First-principles data

m-hafnia, defect pair of an aluminum atom occupying a hafnium lattice site and an oxygen monovacancy, charge 0, spin 1/2, on the O site with 3 Hf at a mean 2.08 Å, about C1 symmetry, nucleus: O with 1 Al at 1.91 Å and 2 Hf at 2.03 to 2.05 Å, 3.69 Å from the atom with the most spin; HSE06; principal component of A(¹⁷O) with the smallest absolute value: -12.6 MHz; principal component of A(¹⁷O) with the second-largest magnitude: -12.7 MHz; ¹⁷O principal hyperfine coupling constant (largest in magnitude): -20.6 MHz; core contribution to the ¹⁷O Fermi contact term: 1.80 MHz
clean Co(0001), C atom (in C4H4S; bonded to H, C and S, and to Co of the surface) of reacted thiophene (rearranged), θ = 1.19 nm⁻²; r²SCAN+rVV10 (remark: other products may be lower); d(C–H): 1.09 Å; C-C bond distance: 1.43 Å; d(C–S): 1.77 Å; adsorbate–substrate bond distance d(C–Co): 1.98 Å; height relative to the topmost heavy atom of the surface before adsorption: 2.1 Å
InGaZnO4 with an amorphous structure, Ga atom (bonded to 5 O; 3.38 Å from the defect) at an O vacancy holding two H (charge 0; as two H on metals; the missing O was bonded to 2 In and 1 Zn; nearest metals In at 2.0 Å, In at 2.4 Å, Zn at 3.2 Å, Ga at 3.3 Å and Ga at 3.6 Å); LAK on r²SCAN geometries (remark: such values missed their lab check; a learned potential made the glass; the sign means little, as η is near 1); C_Q(⁷¹Ga): -17.8 MHz
silicon (Si), defect pair of a substitutional boron impurity and a substitutional nitrogen impurity, ground-state structure at each charge state q; HSE06; lowest principal elastic dipole moment at charge -1 and EF = Ev (positive sign: defect expands the lattice): -26.4 eV; middle eigenvalue of the elastic dipole tensor, charge state -1, EF at the valence band maximum (positive for lattice expansion): -26.4 eV; maximum eigenvalue of the elastic dipole tensor Pij for q = -1 and EF = E_VBM (positive = expansive): -4.5 eV
amorphous SiO2 film surface with an areal OH density of 4.1/nm², reaction [CH3O3S]* + HfCl4 → Cl* + [CH3O3S]HfCl3 at a full inhibitor layer of methanesulfonic acid (bound by MeSO3H + OH* → CH3SO3* + H2O; 3.4 per nm²), 1.45 nm² supercell, gas pressure 10 Pa; transition-state theory on ωB97M-V//r²SCAN+rVV10 (remark: not checked against measurements; one patch of a glass that a learned potential made; the slab has a lower form; with estimated vibrations); Arrhenius activation energy for reaction from the adsorbed state (250 °C): 1.34 eV; lg(k/s⁻¹) for the reaction starting from the adsorbed state, 250 °C: 0.2; log kb (base 10, backward reaction, s⁻¹) at 250 °C: 5.4; Arrhenius desorption energy E_des of the gaseous product, T = 250 °C: 1.38 eV; decadic logarithm of the rate constant for release of the gaseous product from the surface in s⁻¹ at 250 °C: 7.0; log10 of the reactive sticking coefficient at 250 °C: -4.4
bare Ru(0001), C atom (bonded to 3 H and C; one of 2 alike) of intact adsorbed SiMe3(NEt2), coverage 0.99 per nm²; RPBE ΔSCF on r²SCAN+rVV10 geometries (remark: its lab check passed, but had no case like this; the hole is probably overscreened in this small cell; a charge-transfer final state, so the main line may lie higher); C 1s BE (vs. EF, one-point calibration to experiment): 285.38 eV
a 2-atom Mo cluster on Mo(110), lowest flat-lying form; r²SCAN+rVV10; smallest Mo-Mo separation within the cluster: 2.43 Å; nearest-neighbour distance to surface Mo: 2.40 Å; total Bader charge of the cluster: -0.20 e; Hirshfeld-partitioned net spin moment on the supported cluster: 0.0 Bohr magnetons; adhesion energy relative to the free cluster frozen in its supported geometry (positive = bound): 8.19 eV
dissociation of adsorbed Ta(CH3O)3N into adsorbed Ta(CH3O)3 and adsorbed N on the N-terminated (10-11) surface of ε-TaN; harmonic transition-state theory on optB88-vdW//rev-vdW-DF2 (remark: the same calculation in rev-vdW-DF2 missed its lab check on barriers; the saddle is mainly another motion than the bond's breaking); log10 of the forward rate constant in s⁻¹ at 200 °C: -7.4; log10 of the forward rate constant in s⁻¹ at 300 °C: -3.9; log10 of the forward rate constant in s⁻¹ at 400 °C: -1.4; log10 kb (s⁻¹ per site, unit coverages) at 300 °C: 2.8
the reaction CH3NCH2* → CH3NCH* + H* on W(110); harmonic transition-state theory on r²SCAN+rVV10//rev-vdW-DF2 (remark: the same calculation in rev-vdW-DF2 missed its lab check on barriers); log10 of the forward rate constant in s⁻¹ at 200 °C: 11.1; log10 of the forward rate constant in s⁻¹ at 300 °C: 11.5; log10 of the forward rate constant in s⁻¹ at 400 °C: 11.8; log10 kb (s⁻¹ per site, unit coverages) at 300 °C: 2.6; log₁₀ of the surface reaction probability per collision from the gas phase at 300 °C: 0.0
+2 charge state of the peroxide created when holes self-trap in amorphous 1:2:1 In-Ga-Zn oxide, charge +2, as a peroxide ion, with O bonded to Ga at 1.86 Å, In at 2.19 Å, and O bonded to Ga at 1.90 Å, In at 2.40 Å; r²SCAN (remark: a learned potential made the glass); O–O bond length: 1.467 Å; highest harmonic frequency from a partial Hessian of the defect atoms only: 902 cm^-1; average Bader charge of those O atoms: -0.69 e